DFT results

* TaCu (Pnma), lattice parameters set to TaIr values: r2SCAN+SOC (remark: doubtful: it relaxed to a cell whose proportions differ from the given one's by over 8%) density of electronic states g(E) within roughly 0.2 eV on either side of the Fermi level 0.624 states/eV per atom
* Ti<sub>3</sub>Pt<sub>3</sub>GeSi<sub>2</sub> (Imm2): r2SCAN (remark: doubtful) electron effective mass 0.55 m0
* Y<sub>2</sub>S<sub>2</sub>Se (Immm), lattice parameters set to Sc<sub>2</sub>S<sub>2</sub>Se values: HSE06 calculated smallest valence-to-conduction band gap at the same k-point 2.651 eV
* InAlSb<sub>2</sub> (Pmn2<sub>1</sub>): LDA calculated smallest valence-to-conduction band gap at the same k-point 0.484 eV